Simulation summary

compound	system	method	remark	ΔE_ads (negative means binding) [eV]
trimethyl(pyrrolidino)silane adsorbed on dried amorphous SiO2, with strained, exposed Si and 1.4 free OH per nm²	coverage 0.69 per nm², intact	r2SCAN+rVV10	this method missed its lab check; one small patch, and a learned potential made the glass; the surface is metastable, as it has a lower form	-1.91
TiF4 adsorbed on amorphous HfO2 with 6.7 OH per nm²	coverage 0.84 per nm², intact	RPBE-D3//r2SCAN+rVV10	not checked against measurements; partly dissociated, with a bond stretched by over 18%; one small patch, and a learned potential made the glass; a bond of the surface opens	-1.60
CH3F on the bare (101) surface of anatase TiO2	molecular adsorbate, areal density 0.86 nm⁻²	ωB97M-V//r2SCAN+rVV10	not checked against measurements	-0.67
NMe2Pr adsorbed on bare Cu(111)	coverage 1.14 per nm², intact	r2SCAN+rVV10	this method missed its lab check	-1.15